Simulation summary

Calculations on rhombohedral Rh3PdIn4 in R-3m, #166 with r2SCAN meta-GGA yield an interband ε2 (3 eV) of 9.3 and an interband ε2 (5 eV) of 10.

With r2SCAN meta-GGA, we obtain for monoclinic Ag2Au5Al2 in C2/m, #12 an interband ε2 (3 eV) of 6.9 and an interband ε2 (5 eV) of 4.3.

With r2SCAN meta-GGA, we obtain for monoclinic Sr2Pd2In3 in C2/m, #12 an interband ε2 (3 eV) of 8.4 and an interband ε2 (5 eV) of 4.4.

Calculations on tetragonal Sc2RuBi in P4/mmm, #123 with r2SCAN meta-GGA yield an interband ε2 (0.5 eV) of 55, an interband ε2 (0.75 eV) of 36, an interband ε2 (1 eV) of 31, an interband ε2 (1.25 eV) of 27, an interband ε2 (1.5 eV) of 26 and an interband ε2 (2 eV) of 19.

With r2SCAN meta-GGA, we obtain for B2 HfCo an interband ε2 (3 eV) of 19 and an interband ε2 (5 eV) of 11.

Calculations on Ti2IrPd in Fm-3m with r2SCAN meta-GGA yield an interband ε2 (3 eV) of 13 and an interband ε2 (5 eV) of 14.

Calculations on hexagonal Sr2NiCuSb2 in P-6m2, #187 with r2SCAN+rVV10 yield an interband ε2 (0.5 eV) of 12, an interband ε2 (0.75 eV) of 18, an interband ε2 (1 eV) of 9.7, an interband ε2 (1.25 eV) of 6.8, an interband ε2 (1.5 eV) of 5.4 and an interband ε2 (2 eV) of 8.0.

With r2SCAN meta-GGA, we obtain for Sc2Au4Al3 in Cmce an interband ε2 (3 eV) of 13 and an interband ε2 (5 eV) of 7.9.

With r2SCAN meta-GGA, we obtain for NiAs in P-6m2 an interband ε2 (3 eV) of 7.2 and an interband ε2 (5 eV) of 11.

With r2SCAN+rVV10, we obtain for rhombohedral AuSnGeAs in R3m, #160 an interband ε2 (0.5 eV) of 9.4, an interband ε2 (0.75 eV) of 17, an interband ε2 (1 eV) of 21, an interband ε2 (1.25 eV) of 18, an interband ε2 (1.5 eV) of 15 and an interband ε2 (2 eV) of 14.

Calculations on hexagonal YMg5 in P-62m, #189 with r2SCAN meta-GGA yield an interband ε2 (3 eV) of 7.6 and an interband ε2 (5 eV) of 1.9.

With r2SCAN+rVV10, we obtain for Cu3TiTe3Se in R3m an interband ε2 (0.5 eV) of 8.6, an interband ε2 (0.75 eV) of 4.0, an interband ε2 (1 eV) of 3.9, an interband ε2 (1.25 eV) of 3.0, an interband ε2 (1.5 eV) of 1.9 and an interband ε2 (2 eV) of 6.1.

With r2SCAN meta-GGA, we obtain for Ba2PtInO6 in Fm-3m an interband ε2 (3 eV) of 2.0 and an interband ε2 (5 eV) of 5.3.

Calculations on tetragonal LaZnSi2 in I41/amd, #141 with r2SCAN meta-GGA yield an interband ε2 (3 eV) of 16 and an interband ε2 (5 eV) of 7.6.

With r2SCAN meta-GGA, we obtain for hexagonal LaAuSi in P63/mmc, #194 an interband ε2 (3 eV) of 12 and an interband ε2 (5 eV) of 9.4.

With r2SCAN meta-GGA, we obtain for tetragonal VAlAsO in P4/nmm, #129 an interband ε2 (3 eV) of 11 and an interband ε2 (5 eV) of 9.7.

Calculations on tetragonal MgNi2Ga2 in P4/mbm, #127 with r2SCAN meta-GGA yield an interband ε2 (3 eV) of 9.9 and an interband ε2 (5 eV) of 12.

Calculations on orthorhombic Y3Pt2Ag in Cmmm, #65 with r2SCAN meta-GGA yield an interband ε2 (3 eV) of 5.3 and an interband ε2 (5 eV) of 11.

Calculations on tetragonal Y2Cu3ZnAl4 in P-4m2, #115 with r2SCAN meta-GGA yield an interband ε2 (3 eV) of 12 and an interband ε2 (5 eV) of 8.3.

With r2SCAN meta-GGA, we obtain for LaRh3Cu2 in P6/mmm an interband ε2 (3 eV) of 12 and an interband ε2 (5 eV) of 6.7.

Calculations on tetragonal Ti2Pd3Ag in P4/mmm, #123 with r2SCAN meta-GGA yield an interband ε2 (0.5 eV) of 87, an interband ε2 (0.75 eV) of 56, an interband ε2 (1 eV) of 34, an interband ε2 (1.25 eV) of 25, an interband ε2 (1.5 eV) of 18 and an interband ε2 (2 eV) of 13.

With r2SCAN meta-GGA, we obtain for La2Ru2Al3 in C2/m an interband ε2 (3 eV) of 14 and an interband ε2 (5 eV) of 6.9.

With r2SCAN meta-GGA, we obtain for orthorhombic Ca3Ni6Sb4As2 in Immm, #71 an interband ε2 (3 eV) of 9.7 and an interband ε2 (5 eV) of 6.7.

Calculations on orthorhombic PdAuAl in Cmcm, #63 with r2SCAN meta-GGA yield an interband ε2 (3 eV) of 8.0 and an interband ε2 (5 eV) of 5.5.